Simulation summary

Within PBE0-D3(BJ)//ωB97X-D3(BJ), the gas-phase dissociative electron attachment e⁻ + FeCp(CO)2 → FeCp(CO)⁻ + CO (remark: not checked against measurements) is found to have an E_th (thermochemical, 0 K) of 0.77 eV.

the gas-phase dissociative ionization e⁻ + MoO2Cl2(SMe2) → MoOCl2(SMe2)⁺ + O + 2 e⁻ was studied in B2GP-PLYP-D3(BJ)//ωB97X-D3(BJ) (remark: not checked against measurements), where its E_th (thermochemical, 0 K) equals 12.93 eV.

Within B2GP-PLYP-D3(BJ)//ωB97X-D3(BJ), the gas-phase dissociative electron attachment e⁻ + TiMeCl → TiCl + CH3⁻ (remark: not checked against measurements) is found to have an E_th (thermochemical, 0 K) of 2.75 eV.

the F⁻ + CFClCF⁺ ion-pair channel of gas-phase C2F3Cl under electron impact (parent molecule: chlorotrifluoroethylene) was studied in ωB97M-V//ωB97X-D3(BJ) (remark: not checked against measurements; a ground state's spin is unsure), where its E_th (thermochemical, 0 K) equals 11.76 eV.

Within ωB97M-V//ωB97X-D3(BJ), the dissociative attachment of a free electron to RuH2(PF3)4 (gas phase, products RuH(PF3)4⁻ and H) (remark: not checked against measurements) is found to have an E_th (thermochemical, 0 K) of -0.17 eV.

Within B2GP-PLYP-D3(BJ)//ωB97X-D3(BJ), the gas-phase dissociative ionization e⁻ + Rh(EtCp)(C2H4) → Rh(C2H4) + EtCp⁺ + 2 e⁻ (remark: not checked against measurements; a ground state's spin is unsure) is found to have an E_th (thermochemical, 0 K) of 11.39 eV.

Within B2GP-PLYP-D3(BJ)//ωB97X-D3(BJ), the dissociative attachment of a free electron to C6F12O (gas phase, products CF3CF2C(O)C(CF3)2⁻ and F) (parent molecule: perfluoro(2-methyl-3-pentanone)) (remark: not checked against measurements) is found to have an E_th (thermochemical, 0 K) of 0.12 eV.

the gas-phase dissociative ionization e⁻ + C2H3F → CH2=CF + H⁺ + 2 e⁻ (parent molecule: fluoroethylene) was studied in B2GP-PLYP-D3(BJ)//ωB97X-D3(BJ) (remark: this method's mean absolute error is over its lab check's limit), where its E_th (thermochemical, 0 K) equals 18.31 eV.

Within r2SCAN-D4//ωB97X-D3(BJ), the gas-phase ion-pair formation e⁻ + NbOF → NbF⁺ + O⁻ + e⁻ (remark: not checked against measurements) is found to have an E_th (thermochemical, 0 K) of 13.46 eV.

the gas-phase dissociative ionization e⁻ + ScCl3(NCMe) → ScCl2(NCMe)⁺ + Cl + 2 e⁻ (NCMe: acetonitrile) was studied in B2GP-PLYP-D3(BJ)//ωB97X-D3(BJ) (remark: not checked against measurements), where its E_th (thermochemical, 0 K) equals 11.08 eV.

Within PBE0-D3(BJ)//ωB97X-D3(BJ), the gas-phase dissociative ionization e⁻ + i-C3F7CN → (CF3)2CCN⁺ + F + 2 e⁻ (parent molecule: heptafluoroisobutyronitrile) is found to have an E_th (thermochemical, 0 K) of 14.93 eV.

the gas-phase dissociative ionization e⁻ + AlOF → AlF⁺ + O + 2 e⁻ was studied in CCSD(T)//ωB97X-D3(BJ) (remark: not checked against measurements), where its E_th (thermochemical, 0 K) equals 13.81 eV.

the gas-phase dissociative electron attachment e⁻ + B2Br4 → BBr2⁻ + BBr2 (parent molecule: diboron tetrabromide) was studied in ωB97M-V//ωB97X-D3(BJ) (remark: not checked against measurements), where its E_th (thermochemical, 0 K) equals 2.74 eV.

the gas-phase dissociative ionization e⁻ + AsH2(OtBu) → AsH2 + OtBu⁺ (rearranged) + 2 e⁻ was studied in ωB97M-V//ωB97X-D3(BJ) (remark: not checked against measurements), where its E_th (thermochemical, 0 K) equals 8.60 eV.

the process RhF(CO)2(g) + e⁻ → Rh(CO)2(g) + F⁺(g) + 2e⁻ was studied in r2SCAN-D4//ωB97X-D3(BJ) (remark: not checked against measurements), where its E_th (thermochemical, 0 K) equals 22.10 eV.

Within ωB97M-V//ωB97X-D3(BJ), gas-phase dissociative attachment (e + ZrH3(SH) → SH⁻ + ZrH3) (remark: not checked against measurements) is found to have an E_th (thermochemical, 0 K) of 1.73 eV.

Within ωB97M-V//ωB97X-D3(BJ), the process HfF4(C2H4)(g) + e⁻ → HfF3(C2H4)(g) + F⁺(g) + 2e⁻ (remark: not checked against measurements) is found to have an E_th (thermochemical, 0 K) of 23.55 eV.

Within r2SCAN-D4//ωB97X-D3(BJ), the gas-phase ion-pair formation e⁻ + HfI(NMe2)2 → HfI(NMe2)⁺ + NMe2⁻ + e⁻ (remark: not checked against measurements) is found to have an E_th (thermochemical, 0 K) of 9.90 eV.

Within B2GP-PLYP-D3(BJ)//ωB97X-D3(BJ), the formation of the CO⁺/MnBr(CO)⁻ ion pair in electron collisions with free MnBr(CO)2 molecules (remark: not checked against measurements; spin-contaminated) is found to have an E_th (thermochemical, 0 K) of 13.63 eV.

Within PBE0-D3(BJ)//ωB97X-D3(BJ), the gas-phase dissociative electron attachment e⁻ + ZrF(OH)2 → Zr(OH)2 + F⁻ (remark: not checked against measurements; a ground state's spin is unsure) is found to have an E_th (thermochemical, 0 K) of 3.59 eV.

Within PBE0-D3(BJ)//ωB97X-D3(BJ), the gas-phase reaction e + XeF → Xe⁺ + F + 2e (remark: not checked against measurements) is found to have an E_th (thermochemical, 0 K) of 12.38 eV.

Within CCSD(T)//ωB97X-D3(BJ), the Cl⁻ + BCl2(AsH3)⁺ ion-pair channel of gas-phase BCl3(AsH3) under electron impact (remark: not checked against measurements) is found to have an E_th (thermochemical, 0 K) of 7.03 eV.

Within B2GP-PLYP-D3(BJ)//ωB97X-D3(BJ), dissociative electron attachment to gas-phase CClBr2I yielding I⁻ and CClBr2 (remark: not checked against measurements) is found to have an E_th (thermochemical, 0 K) of -1.25 eV.

Within PBE0-D3(BJ)//ωB97X-D3(BJ), the fragmentation of an isolated WF(OH) molecule into WF⁻ and OH upon electron attachment (remark: not checked against measurements; a ground state's spin is unsure) is found to have an E_th (thermochemical, 0 K) of 4.01 eV.

the gas-phase dissociative electron attachment e⁻ + IrMeCl → IrCl + CH3⁻ was studied in B2GP-PLYP-D3(BJ)//ωB97X-D3(BJ) (remark: not checked against measurements; a ground state's spin is unsure), where its E_th (thermochemical, 0 K) equals 2.73 eV.

the gas-phase dissociative ionization e⁻ + CHFClBr → CHClBr + F⁺ + 2 e⁻ was studied in PBE0-D3(BJ)//ωB97X-D3(BJ), where its E_th (thermochemical, 0 K) equals 21.90 eV.

Within ωB97M-V//ωB97X-D3(BJ), the gas-phase ion-pair formation e⁻ + ZrCp2Cl2 → ZrCpCl2⁺ + Cp⁻ + e⁻ (remark: not checked against measurements) is found to have an E_th (thermochemical, 0 K) of 8.88 eV.

the gas-phase dissociative electron attachment e⁻ + Ga(MeCp)Me → Ga(MeCp) + CH3⁻ was studied in PBE0-D3(BJ)//ωB97X-D3(BJ) (remark: not checked against measurements), where its E_th (thermochemical, 0 K) equals 0.42 eV.

the process WSF3(g) + e⁻ → WF3(g) + S⁺(g) + 2e⁻ was studied in r2SCAN-D4//ωB97X-D3(BJ) (remark: not checked against measurements; a ground state's spin is unsure), where its E_th (thermochemical, 0 K) equals 15.65 eV.

dissociative electron attachment to gas-phase CH2Br yielding Br⁻ and CH2 was studied in CCSD(T)//ωB97X-D3(BJ) (remark: not checked against measurements), where its E_th (thermochemical, 0 K) equals 0.08 eV.

the process RhH(CO)4(g) + e⁻ → Rh(CO)4(g) + H⁺(g) + 2e⁻ was studied in ωB97M-V//ωB97X-D3(BJ) (remark: not checked against measurements), where its E_th (thermochemical, 0 K) equals 16.36 eV.

Within r2SCAN-D4//ωB97X-D3(BJ), the gas-phase dissociative electron attachment e⁻ + Sn(O)Me → SnO + CH3⁻ (remark: not checked against measurements) is found to have an E_th (thermochemical, 0 K) of 0.75 eV.